Computed values

r²SCAN predicts that orthorhombic Ag₂Ir₂O₅ (Cmcm) has a magnetic moment of 0.00 μ_B/atom.